gas-phase reaction Mo(cyclo[CH2CHCHCHCHCHCH])(CO)2 + Si(NH2)4 → MoH(cyclo[CH2CHCHCHCHCHCH])(NHSi(NH2)3)(CO)2, second reactant: a molecular model of an amino group; surface modeled: silicon nitride by transition-state theory with Eckart tunneling on ωB97M-V//ωB97X-D3(BJ) (remark: not checked against measurements) => log10 of the per-collision reaction probability at 100 °C in the high-pressure limit -9.7, log10 of the per-collision reaction probability at 200 °C in the high-pressure limit -9.0, log10 of the per-collision reaction probability at 300 °C in the high-pressure limit -8.4, log10 of the per-collision reaction probability at 400 °C in the high-pressure limit -8.0
gas-phase reaction SiCl(CH3)3 + SiF(OH)(OSiH3)2 → Si(CH3)3(OSiF(OSiH3)2) + HCl, second reactant: a molecular model of a silanol beside a fluoride; surface modeled: silica by transition-state theory with Eckart tunneling on ωB97M-V//ωB97X-D3(BJ) (remark: not checked against measurements) => log10 of the per-collision reaction probability at 100 °C in the high-pressure limit -22.2, log10 of the per-collision reaction probability at 200 °C in the high-pressure limit -19.1, log10 of the per-collision reaction probability at 300 °C in the high-pressure limit -17.1, log10 of the per-collision reaction probability at 400 °C in the high-pressure limit -15.6
amorphous HfO2 surface with an OH density of 6.7 nm⁻², reaction [C4H9O3P]H* + Hf(OtBu)4 → [C4H9O3P]Hf(OtBu)3* + tBuOH (Hf(OtBu)4 = tetrakis(tert-butoxo)hafnium) at a full inhibitor layer of butylphosphonic acid (bound by BuPO3H2 + OH* → PC4H10O3* + H2O; 3.3 per nm²), less one molecule per cell,, surface cell area 1.19 nm², p = 10 Pa by transition-state theory on optB88-vdW//r²SCAN+rVV10 (remark: not checked against measurements; one patch of a glass that a learned potential made; with estimated vibrations) => log10 of the fraction of impinging molecules that react at 250 °C -2.7
bare W(110), reaction MeSH → SMe* + H* (by S-H scission; MeSH = methanethiol), 1.13 nm² cell, gas at 10 Pa by transition-state theory on optB88-vdW//r²SCAN+rVV10 (remark: r2SCAN+rVV10 missed its lab check on sticking probabilities; an upper limit; no saddle was found) => log10 of the fraction of impinging molecules that react at 250 °C 0.0
bare Ru(10-10), reaction H2 → H* + H*, 0.92 nm² cell, gas at 10 Pa by transition-state theory on optB88-vdW//r²SCAN+rVV10 (remark: r2SCAN+rVV10 missed its lab check on barriers; its electronic state is in doubt; no saddle was found; r2SCAN+rVV10's magnetism here may be an artefact) => log10 of the fraction of impinging molecules that react at 250 °C 0.0
amorphous Al2O3 surface with an OH density of 7.2 nm⁻², reaction [C4H9O3P]H* + Mo(NtBu)2(NMe2)2 → [C4H9O3P]Mo(NtBu)2(NMe2)* + HNMe2 (Mo(NtBu)2(NMe2)2 = bis(tert-butylimido)bis(dimethylamido)molybdenum) at a full inhibitor layer of butylphosphonic acid (bound by BuPO3H2 + OH* → PC4H10O3* + H2O; 5.4 per nm²), surface cell area 1.11 nm², p = 10 Pa by transition-state theory on ωB97M-V//r²SCAN+rVV10 (remark: not checked against measurements; one patch of a glass that a learned potential made; the reference layer relaxed to a lower form; the slab has a lower form; with estimated vibrations) => log10 of the fraction of impinging molecules that react at 250 °C -10.0
model native oxide of Mo: a-MoO3, 4.1 OH nm⁻², reaction OH* + BuPO3H2 → O2P(OH)Bu* + H2O (BuPO3H2 = butylphosphonic acid), surface cell area 1.46 nm², p = 10 Pa by transition-state theory on ωB97M-V//r²SCAN+rVV10 (remark: r2SCAN+rVV10 missed its lab check on sticking probabilities; a higher saddle may lie on the way; no saddle was found; one patch of a glass that a learned potential made; the path is probably at a poor site) => log10 of the fraction of impinging molecules that react at 250 °C -1.3
pristine (100) surface of TiN, reaction Mo(C6H6)2 → C12H11Mo* + H* (by C-H scission, on the surface's metal atoms) at a full inhibitor layer of bis(dimethylamino)dimethylsilane (bound by SiMe2(NMe2)2 → SiC4H12N* + C2H6N*; 1.1 per nm²), less one molecule per cell,, surface cell area 1.78 nm², p = 10 Pa by transition-state theory on r²SCAN+rVV10 (remark: not checked against measurements; a structure isn't fully relaxed; its electronic state is in doubt; with estimated vibrations) => log10 of the fraction of impinging molecules that react at 250 °C -9.5
protonolysis reaction SiH(CH3)3(g) + HCOOH(g) → Si(CH3)3(OCHO)(g) + H2(g) by transition-state theory with Eckart tunneling on ωB97M-V//ωB97X-D3(BJ) (remark: this method missed its lab check on rates) => log10 of the per-collision reaction probability at 100 °C in the high-pressure limit -21.3, log10 of the per-collision reaction probability at 200 °C in the high-pressure limit -17.9, log10 of the per-collision reaction probability at 300 °C in the high-pressure limit -15.7, log10 of the per-collision reaction probability at 400 °C in the high-pressure limit -14.1
pristine Mo(110), reaction SiH3(NiPr2) → SiH2(NiPr2)* + H* (SiH3(NiPr2) = (diisopropylamino)silane) at a full inhibitor layer of (dimethylamino)trimethylsilane (bound by SiMe3(NMe2) → SiC5H14N* + ½ H2; 2.0 per nm²), surface cell area 1.54 nm², p = 10 Pa by transition-state theory on rev-vdW-DF2//r²SCAN+rVV10 (remark: not checked against measurements; an upper limit; the inhibitors move aside, over an unknown barrier; with estimated vibrations) => log10 of the fraction of impinging molecules that react at 250 °C 0.0
monoclinic ZrO2(-111), hydroxylated (4.5 bridging OH per nm²), reaction OH* + BuPO3H2 → O2P(OH)Bu* + H2O (BuPO3H2 = butylphosphonic acid), surface cell area 1.33 nm², p = 10 Pa by transition-state theory on HSE06-D3(BJ)//r²SCAN+rVV10 (remark: r2SCAN+rVV10 missed its lab check on sticking probabilities; an upper limit; no saddle was found; with estimated vibrations) => log10 of the fraction of impinging molecules that react at 250 °C 0.0
Si(CH3)4 + OH → Si(CH2)(CH3)3 + H2O (abstraction, gas phase) by transition-state theory with Eckart tunneling on ωB97M-V//ωB97X-D3(BJ) => log10 of the per-collision reaction probability at 100 °C in the high-pressure limit -2.9, log10 of the per-collision reaction probability at 200 °C in the high-pressure limit -2.9, log10 of the per-collision reaction probability at 300 °C in the high-pressure limit -2.9, log10 of the per-collision reaction probability at 400 °C in the high-pressure limit -2.8
the gas-phase ligand exchange Ta(CH3)3Cl2 + Si2H6 → TaH(CH3)2Cl2 + CH3SiH2SiH3 by transition-state theory with Eckart tunneling on ωB97M-V//ωB97X-D3(BJ) (remark: not checked against measurements) => log10 of the per-collision reaction probability at 100 °C in the high-pressure limit -22.2, log10 of the per-collision reaction probability at 200 °C in the high-pressure limit -18.8, log10 of the per-collision reaction probability at 300 °C in the high-pressure limit -16.5, log10 of the per-collision reaction probability at 400 °C in the high-pressure limit -14.9
amorphous Si3N4 with 4.3 NH2 and 4.3 NH per nm², reaction N-H* + MoCl5 → N-MoCl4* + HCl at a full inhibitor layer of butanoic acid (bound by nPrCOOH + NH2* → C4H7O2* + NH3; 4.3 per nm²), 1.16 nm² cell, gas at 10 Pa by transition-state theory on HSE06-D3(BJ)//r²SCAN+rVV10 (remark: not checked against measurements; from a constrained structure, not a true saddle; its edge-sharing tetrahedra may be unusually reactive; one patch of a glass that a learned potential made; the slab has a lower form; with estimated vibrations) => log10 of the fraction of impinging molecules that react at 400 °C -14.5
MoI4 + NH3 → MoH(NH2)I4 (gas phase, oxidative addition) by transition-state theory with Eckart tunneling on ωB97M-V//ωB97X-D3(BJ) (remark: this method missed its lab check on rates; needs a change of spin, so may be far slower; may be far slower at low pressure) => log10 of the per-collision reaction probability for the singlet pathway at 100 °C in the high-pressure limit -28.1, log10 of the per-collision reaction probability for the singlet pathway at 200 °C in the high-pressure limit -23.1, log10 of the per-collision reaction probability for the singlet pathway at 300 °C in the high-pressure limit -19.8, log10 of the per-collision reaction probability for the singlet pathway at 400 °C in the high-pressure limit -17.4
Cu2O(100) slab with 5.6 bridge-bonded OH per nm² (native Cu oxide model), reaction [C4H9O3P]H* + Ru(EtCp)2 → [C4H9O3P]Ru(EtCp)* + EtCpH (Ru(EtCp)2 = bis(ethylcyclopentadienyl)ruthenium) at a full inhibitor layer of butylphosphonic acid (bound by BuPO3H2 + OH* → PC4H10O3* + H2O; 5.6 per nm²), surface cell area 1.43 nm², p = 10 Pa by transition-state theory on r²SCAN+rVV10 (remark: not checked against measurements; a surface atom is drawn up, over an unknown barrier; from a constrained structure, not a true saddle; with estimated vibrations) => log10 of the fraction of impinging molecules that react at 250 °C -80.6
the gas-phase ligand exchange SiCl(CH3)3 + BH3 → SiH(CH3)3 + BH2Cl by transition-state theory with Eckart tunneling on ωB97M-V//ωB97X-D3(BJ) (remark: not checked against measurements) => log10 of the per-collision reaction probability at 100 °C in the high-pressure limit -11.6, log10 of the per-collision reaction probability at 200 °C in the high-pressure limit -10.1, log10 of the per-collision reaction probability at 300 °C in the high-pressure limit -9.1, log10 of the per-collision reaction probability at 400 °C in the high-pressure limit -8.3
ligand-exchange pathway from ZrCl4 + SiH2I2 to ZrCl3I + SiH2ClI in the gas phase by transition-state theory with Eckart tunneling on ωB97M-V//ωB97X-D3(BJ) (remark: not checked against measurements) => log10 of the per-collision reaction probability at 100 °C in the high-pressure limit -16.6, log10 of the per-collision reaction probability at 200 °C in the high-pressure limit -14.2, log10 of the per-collision reaction probability at 300 °C in the high-pressure limit -12.7, log10 of the per-collision reaction probability at 400 °C in the high-pressure limit -11.5
IrH(CO)3 + NH3 → IrH2(NH2)(CO)3 (gas phase, oxidative addition) by transition-state theory with Eckart tunneling on ωB97M-V//ωB97X-D3(BJ) (remark: this method missed its lab check on rates; may be far slower at low pressure) => log10 of the per-collision reaction probability at 100 °C in the high-pressure limit -21.3, log10 of the per-collision reaction probability at 200 °C in the high-pressure limit -17.8, log10 of the per-collision reaction probability at 300 °C in the high-pressure limit -15.4, log10 of the per-collision reaction probability at 400 °C in the high-pressure limit -13.7
ligand-exchange pathway from Rh(CH2CHCH2)3 + Al(CH3)2Cl to Rh(CH2CHCH2)2Cl + Al(CH2CHCH2)(CH3)2 in the gas phase by transition-state theory with Eckart tunneling on ωB97M-V//ωB97X-D3(BJ) (remark: not checked against measurements; in ωB97M-V at 300 °C it's limited by the products' separation, so only an upper bound) => log10 of the per-collision reaction probability at 100 °C in the high-pressure limit -14.9, log10 of the per-collision reaction probability at 200 °C in the high-pressure limit -11.5, log10 of the per-collision reaction probability at 300 °C in the high-pressure limit -9.3, log10 of the per-collision reaction probability at 400 °C in the high-pressure limit -8.4
protonolysis reaction WCl5(g) + N2H4(g) → W(NH2NH)Cl4(g) + HCl(g) by transition-state theory with Eckart tunneling on ωB97M-V//ωB97X-D3(BJ) (remark: this method missed its lab check on rates; a lower saddle may exist; a far lower saddle may exist; overstated, as the saddle lies below the reactants; strong spin-orbit coupling is left out) => log10 of the per-collision reaction probability at 100 °C in the high-pressure limit -1.7, log10 of the per-collision reaction probability at 200 °C in the high-pressure limit -2.7, log10 of the per-collision reaction probability at 300 °C in the high-pressure limit -3.3, log10 of the per-collision reaction probability at 400 °C in the high-pressure limit -3.7
the gas-phase reaction Al(CH3CH(CH3)O)(CH3)2 + SiH3NHSiH3 → Al(N(SiH3)2)(CH3)2 + CH3CH(CH3)OH, second reactant: a molecular model of an imide bridge; surface modeled: silicon nitride by transition-state theory with Eckart tunneling on ωB97M-V//ωB97X-D3(BJ) (remark: not checked against measurements; overstated, as the saddle lies below the reactants) => log10 of the per-collision reaction probability at 100 °C in the high-pressure limit -5.0, log10 of the per-collision reaction probability at 200 °C in the high-pressure limit -4.7, log10 of the per-collision reaction probability at 300 °C in the high-pressure limit -5.1, log10 of the per-collision reaction probability at 400 °C in the high-pressure limit -5.3
the gas-phase silylation NbCl5 + SiH4 → Nb(SiH3)Cl4 + HCl by transition-state theory with Eckart tunneling on ωB97M-V//ωB97X-D3(BJ) (remark: not checked against measurements) => log10 of the per-collision reaction probability at 100 °C in the high-pressure limit -21.4, log10 of the per-collision reaction probability at 200 °C in the high-pressure limit -17.6, log10 of the per-collision reaction probability at 300 °C in the high-pressure limit -15.1, log10 of the per-collision reaction probability at 400 °C in the high-pressure limit -13.3
ligand-exchange pathway from Rh(CH2CHCH2)3 + Al(CH3)3 to Rh(CH2CHCH2)2(CH3) + Al(CH2CHCH2)(CH3)2 in the gas phase by transition-state theory with Eckart tunneling on ωB97M-V//ωB97X-D3(BJ) (remark: not checked against measurements; part of the path wasn't followed, so the barrier may be higher; a lower saddle may exist) => log10 of the per-collision reaction probability at 100 °C in the high-pressure limit -15.4, log10 of the per-collision reaction probability at 200 °C in the high-pressure limit -13.6, log10 of the per-collision reaction probability at 300 °C in the high-pressure limit -12.5, log10 of the per-collision reaction probability at 400 °C in the high-pressure limit -11.7